Simulation summary

Q: What does DFT (r2SCAN) give for Y₂MgCo₂ (Immm)?
A: The d_NN(Co–Co) is 2.22 angstrom, the nearest-neighbour bond length d(Mg–Co) is 2.74 angstrom and the nearest-neighbour bond length d(Y–Co) is 2.95 angstrom.

Q: What does r2SCAN+rVV10 give for NbHSeS (R3m)?
A: The nearest-neighbour bond length d(Nb–H) is 1.95 angstrom, the nearest-neighbour bond length d(Nb–S) is 2.52 angstrom and the nearest-neighbour bond length d(H–Se) is 2.60 angstrom.